First-principles data

HSE06 run on V_O–H complex near the a-SiO₂/a-InGaZnO₄ interface, model 2, in the amorphous SiO₂, 0.5 Å away from interface 2 (remark: one site in one model; includes a wider rearrangement of the stack; the passivant doesn't stay bonded at the defect; its depth differs with its charge; not checked against measurements) finished: energy of reaction for passivation, atoms referenced to H₂ molecules, Fermi energy at midgap of a-InGaZnO₄ (negative = exothermic) = -1.76 eV
ωB97M(2)//PBE0-D3(BJ) run on the gas-phase reaction Zr(NMe2)3(O2CH) → ZrH(NMe2)3 + CO2 (remark: not checked against measurements; the saddle lies below the separated products) finished: ΔH^‡(298 K), single step = 181.1 kJ/mol